DFT results

Task: estimate the rVV10 result for a neutral Te vacancy (site 1 of 4) in Mo2SSeTe2 in Cm (24-atom cell, from the pure elements).
Answer: E<sub>form</sub> 2.39 eV

Q: What does PET-MAD-S 1.6 (machine-learned potential) give for a neutral In-on-Cu antisite in chalcopyrite CuInSe2 in I-42d (32-atom cell, from the pure elements)?
A: The E<sub>form</sub> is 0.85 eV.

Task: estimate the PET-OMAD-S (machine-learned potential) result for the neutral silicon self-interstitial (Si<sub>i</sub>) in ordered Ge<sub>0.25</sub>Si<sub>0.75</sub> in Pmm2 (+1% equibiaxial strain in (100) ∥ cubic {110}, supercell size: 32 atoms, μ at the Si-rich limit).
Answer: E<sub>form</sub> 3.12 eV

Task: estimate the vdW-DF2 result for a neutral Zn vacancy (site 3 of 3) in Mg2Zn3S4Se in R3m (40-atom cell, from the pure elements) (remark: doubtful: it includes the strain energy of another functional's geometry).
Answer: E<sub>form</sub> 3.75 eV

Task: estimate the PBEsol result for neutral aluminum on the rhodium site (Al<sub>Rh</sub>) in Al<sub>2</sub>RhLi in Fm-3m (32-atom cell, chemical potentials of the pure elements).
Answer: E<sub>form</sub> 2.10 eV

Q: What does LDA give for a neutral Hf vacancy in a sheet of HfTe2 (36-atom cell, Hf-rich) (remark: doubtful: it includes the strain energy of another functional's geometry)?
A: The E<sub>form</sub> is 4.46 eV.

Q: What does PET-MAD-S 1.6 (machine-learned potential) give for a neutral Mg interstitial in Mg2TeS in P-4m2 (32-atom cell, from the pure elements)?
A: The E<sub>form</sub> is 2.31 eV.

Task: estimate the WC result for a neutral vacancy on the silicon sublattice (V<sub>Si</sub>) in TiSi in Cmmm (32-site supercell, μ_Ti at the Ti-rich limit) (remark: doubtful: it includes the strain energy of another functional's geometry).
Answer: E<sub>form</sub> 1.13 eV

Task: estimate the WC result for a neutral vacancy on the germanium sublattice (V<sub>Ge</sub>) (site 4 of 4) in ordered Ge<sub>0.8</sub>Si<sub>0.2</sub> in P-1 (30-site supercell, μ_Ge at the Ge-rich limit) (remark: doubtful: it includes the strain energy of another functional's geometry).
Answer: E<sub>form</sub> 2.55 eV

Task: estimate the PBE result for a neutral Zn vacancy in ZnAl2S4 in Fd-3m (28-atom cell, from the pure elements).
Answer: E<sub>form</sub> 3.71 eV

Task: estimate the PET-OMAD-S (machine-learned potential) result for a neutral copper interstitial defect (Cu<sub>i</sub>) in ZnHg<sub>2</sub>CdS<sub>4</sub> in Amm2 (32-atom cell, chemical potentials of the pure elements).
Answer: E<sub>form</sub> 0.84 eV

Q: What does PBEsol give for a neutral vacancy on the gallium sublattice (V<sub>Ga</sub>) in GaRhLi<sub>2</sub> in F-43m (32-atom cell, chemical potentials of the pure elements)?
A: The E<sub>form</sub> is 2.80 eV.